Calculated properties

With r2SCAN on HSE06 geometries, we obtain for Li_Al in wurtzite aluminum nitride [P63mc] (charge 0, spin 1, about Cs symmetry, nucleus: Al with 4 N at 1.87 to 1.89 Å, 1.89 Å from the atom with the most spin, mean of 2 alike) (remark: the sign means little, as η is near 1) a quadrupole coupling eQVzz/h of ²⁷Al of -3.47 MHz.

Calculations on Si on Al's site next to interstitial H in θ-Al2O3 [C2/m] (charge +1, spin 1/2, on the Al site with 4 O at a mean 1.77 Å, about C1 symmetry, nucleus: Al with 6 O at 1.86 to 1.99 Å, 4.0 Å from the atom with the most spin) with HSE06 hybrid DFT (remark: this charge is never the stable one) yield a quadrupole coupling eQVzz/h of ²⁷Al of 3.60 MHz, a field-gradient asymmetry η of 0.27, a net spin on the atom (in its Voronoi cell) of 0.006 electrons, a net s spin on the atom (in its PAW sphere) of 0.002 electrons, a net p spin on the atom (in its PAW sphere) of 0.003 electrons and a net d spin on the atom (in its PAW sphere) of 0.001 electrons.